{"formula": "Ru2Mo3N5", "sg": "P-6m2", "xc": "HSE12s", "D(E) averaged from about 0.2 eV below to about 0.2 eV above EF [states/eV per atom]": 0.542}
{"formula": "CaLaAuCu intermetallic", "sg": "F-43m", "xc": "HSE12", "D(E) averaged from about 0.2 eV below to about 0.2 eV above EF [states/eV per atom]": 0.494, "average vF [10⁵ m/s]": 6.540}